formula	functional	specific interfacial energy [J m-2]
interface between Y and InAlAs2 (001)	r²SCAN	-2.77